DFT results

AM05 run on IrWTa₂ in Fm-3m finished: volume = 16.0 Å³ per atom
DFT-r2SCAN run on Mg2CdZnTeSe3 in Pmm2 finished: mean electron mass = 0.17 electron masses
HISS run on WMn₃B₈ in Fmmm (remark: doubtful: the cell and its end members may not have kept one structure) finished: energy of mixing from MnB2 and WB2 in the P6/mmm structure = -82.88 meV/atom
DFT-PBEsol run on Pt₂Ba in Fd-3m finished: volume = 20.5 Å³ per atom
ωB97X run on chalcopyrite AlCuSe₂ in I-42d, +2% biaxial strain parallel to (100), zero out-of-plane strain finished: calculated smallest direct gap = 6.568 eV [observed: unstrained AlCuSe2 (chalcopyrite, I-42d): band gap 2.67 eV (298 K)]
PET-MAD-S 1.6 (machine-learned potential) run on AgNaF₂ in P6₃/mmc finished: shear modulus (Hill average) = 17.14 GPa, Young's modulus (Hill average) = 46.90 GPa, elastic constant C11 = 76.99 GPa, elastic constant C12 = 40.44 GPa, elastic constant C13 = 51.32 GPa, elastic constant C33 = 108.9 GPa
DFT-HSE06 run on AlKCs₂Cl₆ in Fm-3m, using the Cs₂KScCl₆ cell parameters finished: calculated smallest direct gap = 5.713 eV
EAM (force field) run on WNi3 in Pm-3m (remark: without LO-TO splitting) finished: top optical phonon = 308 cm⁻¹